SCAN gives RuRh (R-3m, rhombohedral) a volume of 13.3 Å³/atom.

PET-OMat-S (machine-learned potential) predicts that RuFe (Pm-3m, cubic) has a volume of 13.0 Å³/atom.